Computed values

Q: What does PBEsol (partly with r2SCAN force constants) + T-matrix and Boltzmann transport give for a Zn_i center in beta-Ga2O3 (q = +2, defect density 1×10²⁰ cm⁻³, without phonon-carrier scattering) (remark: the same calculation in r2SCAN missed its lab check on dopants that give free carriers; the defect's scattering is probably a little low; the longest shear waves are probably too slow)?
A: The average phonon-defect scattering rate at 1 THz due to force-constant changes only is 1.1 ns⁻¹.